LDA predicts that wurtzite Al0.67Sc0.33N with La on 8.33% of the cation sites ((0001) film at +3% biaxial strain, one quasi-random Al28Sc16La4N48 cell) (remark: not checked against measurements) has a cell parameter a of 3.407 angstrom and a lattice parameter c of 4.810 angstrom.
rev-vdW-DF2//r2SCAN+rVV10 predicts that the reaction O-MoOCl3* + H2O → O-MoCl3(OH)2* (addition across a double bond; following O-H* + MoOCl4 → O-MoOCl3* + HCl; the grafted Mo is bonded to one O of the surface) on α-cristobalite SiO2(101) with single silanols (one OH per surface Si) at 4.9 per nm² (surface supercell of 1.63 nm²) (remark: not checked against measurements; a higher saddle may lie on the way) has an Ea (relative to the adsorbed state) of 1.53 eV, a transition state energy with respect to the isolated reactants of 0.69 eV and a barrier for the reverse reaction of 0.54 eV.
r²SCAN predicts that Y interstitial in a-Si3N4 (EF = E_CBM − Eg/2) (remark: not checked against measurements; a learned potential made the glass; the guest binds to a flaw of the glass in some cells) has a q of the most stable charge state of 1 e.
ωB97M-V//ωB97X-D3(BJ) gives gaseous Si(O)HMe (name: hydrido(methyl)oxosilicon) an O 2p character of the orbital vacated on vertical ionization of 80 %, a H 1s character of the orbital vacated on vertical ionization of 9 %, a C 2p character of the orbital vacated on vertical ionization of 7 % and a hole-orbital RMS radius (vertical ionisation) of 1.4 angstrom.
ωB97X-D3(BJ) gives gaseous MoO2Br2⁺ (doublet, cation of: dibromodioxomolybdenum) a charge on the Mo atom from Hirshfeld population analysis (HPA) of 0.98 e, a Hirshfeld (stockholder) charge of each O atom of -0.20 e, a Hirshfeld (stockholder) charge of each Br atom of 0.21 e, a spin population (Hirshfeld) of the molybdenum atom of -0.03, a Hirshfeld spin population per O atom of 0.00 and a Hirshfeld spin population per Br atom of 0.52.
HSE06 on r2SCAN geometries predicts that an In atom (bonded to 6 O; 3.62 Å from the defect) at interstitial H (charge +1; as a hydroxyl; nearest metals In at 2.6 Å, In at 2.6 Å, In at 2.6 Å, In at 3.1 Å and In at 3.5 Å) in amorphous In2O3 (remark: such values missed their lab check, which had only other elements; a learned potential made the glass) has a C_Q(¹¹⁵In) of -137 MHz.
optB88-vdW//r2SCAN+rVV10 predicts that the reaction [C5H13O2Si]* + Hf(MeCp)2Me(OMe) → Me* + [C5H13O2Si]Hf(MeCp)2(OMe)* (Hf(MeCp)2Me(OMe) = methoxo(methyl)bis(methylcyclopentadienyl)hafnium) at a full inhibitor layer of trimethoxy(propyl)silane (bound by Si(nPr)(OMe)3 + H* → SiC5H13O2* + CH4O; 2.5 per nm²) on a-HfO2 (6.7 OH/nm²) (supercell area of 1.19 nm²) (remark: not checked against measurements; from a constrained structure, not a true saddle; one patch of a glass that a learned potential made) has a TS energy relative to separated reactants of 2.30 eV and an activation energy Ea referenced to the adsorbed state of 3.39 eV.
HISS predicts that an yttrium–vacancy defect pair (Y(Al)–v(Al)) in wurtzite AlN (μ_tot(q = -2) = 1 μB, μ_tot(q = -3) = 0 μB, q = -2 in a metastable atomic configuration) has a configuration coordinate displacement ΔQ for the -2/-3 transition of 2.00 amu^½ Å and a largest shift in atomic position between the relaxed -2 and -3 charge states of 0.25 angstrom.